| Formula | Space group | Case | Method | Remark | Calculated band gap [eV] | experiment |
|---|---|---|---|---|---|---|
| ScIn2N3 (scandium indium nitride) | Cmc21, orthorhombic | (100) face, slab thickness = 10.7 Å | PBE | - | 1.15 | - |
| Sn4In3SbSe10 | Pm, monoclinic | - | PBEsol | - | 0.00 | - |
| spinel ZnRh2O4 | - | - | HSE06 | doubtful: the step to a band edge, which was taken from another method's bands, may not hold here | 2.91 | band gap 2.1 eV (normal spinel, approximate value, ligand-field gap) |
| NbMoB4 (niobium molybdenum boride) | P6/mmm, hexagonal | (11-20) face, slab thickness = 9.2 Å | PBEsol | - | 0.00 | - |
| HgPSe3 | C2/c | sheet, 1 layer | HSE06@PBE | - | 2.21 | - |
| rock-salt CsH | Fm-3m | - | HSE06@PBE | - | 3.15 | band gap 4.4 eV (at zero pressure) |
| hexagonal ZnSe (10-10) surface | - | slab thickness = 10.5 Å | HSE06@PBE | - | 2.57 | bulk ZnSe (wurtzite, P63mc): band gap 2.8 eV (300 K, direct) |
| HfTiS4 | P2/m | sheet, 2 layers | GLLB-SC | - | 0.97 | - |
| Ge5SiP6 | Cm, monoclinic | two-dimensional (2D) nanosheet, 2 monolayers | HSE06@PBE | - | 1.34 | - |
| ilmenite NiTiO3 | R-3 | (0001) surface, 13.6 Å film | LDA | - | 0.00 | - |
| YInAl2O6 (yttrium indium aluminum oxide) | R3, rhombohedral | - | r2SCAN | - | 4.16 | - |
| Li4Cl3Br | R-3m, rhombohedral | - | LDA | - | 5.29 | - |